{"compound": "Mn2NbO6", "space_group": "P42nm", "method": "a test of r²SCAN+U's magnetic order (no splitting calculated)", "mean AM spin splitting at the HSE06 level [eV]": 0.000}
{"compound": "NaMn3CrSe5", "space_group": "Ama2", "method": "a study of an altermagnet's splitting in HSE06 (with r²SCAN's k-mesh correction)", "remark": "from a coarse k-mesh", "mean AM spin splitting at the HSE06 level [eV]": 0.088}
{"compound": "SnV3O9", "space_group": "Cc", "method": "a test of r²SCAN+U's magnetic order (no splitting calculated)", "remark": "not an altermagnet", "mean AM spin splitting at the HSE06 level [eV]": 0.000}
{"compound": "Cs7KTl4Mn4Br12Cl12", "space_group": "Cm", "method": "HSE06", "mean AM spin splitting at the HSE06 level [eV]": 0.179}
{"compound": "MnFeF6", "space_group": "C2/c", "method": "HSE06", "mean AM spin splitting at the HSE06 level [eV]": 0.071}
{"compound": "CuHgO2", "space_group": "I41/a", "method": "HSE06", "mean AM spin splitting at the HSE06 level [eV]": 0.084}
{"compound": "Cu2GeO4", "space_group": "I41/a", "method": "a test of r²SCAN+U's magnetic order (no splitting calculated)", "remark": "not an altermagnet", "mean AM spin splitting at the HSE06 level [eV]": 0.000}
{"compound": "MnScVO5", "space_group": "C2/c", "method": "HSE06", "mean AM spin splitting at the HSE06 level [eV]": 0.114}